Calculated properties

AuLaO₃Sr in Cmcm, orthorhombic by DFT (r2SCAN) → NN Au–O separation 2.00 Å, NN La–O separation 2.39 Å, NN Sr–O separation 2.42 Å